DFT results

Crystal  Space group  System  Functional  Substitutional energy [eV]
NbFeB4 (niobium iron boride)  P6/mmm  Ru atom occupying a Fe lattice site, 1 in 4  AM05  1.05
β-AuTi3  Pm-3n  Cu atom occupying a Ti lattice site, 1 in 24  r²SCAN  1.06